First-principles data

otherwise H-terminated Si(001)-2×1, band of the bend of GeH bonded to Ge and two Si (2 modes per cell) at the reacting site after the step NH3(g) → NH2* + H* (at the two atoms of one dimer (bare Ge and bare Ge)), computational cell 2.4 nm² in area by rev-vdW-DF2 (remark: not checked against measurements; the product may have lower forms) → IR intensity per cell from the dynamic dipole normal to the surface 19 km/mol
α-cristobalite SiO2(101) with 4.9 single silanols per nm², band of the umbrella of CH3 bonded to Si (one mode per cell) at the reacting site after the step O-H* + SiMe2(NMe2)2 → O-SiMe(NMe2)2* + CH4, 1.6 nm² cell by r2SCAN+rVV10 (remark: not checked against measurements; the product may have lower forms) → IR intensity per cell from the dynamic dipole normal to the surface 6.0 km/mol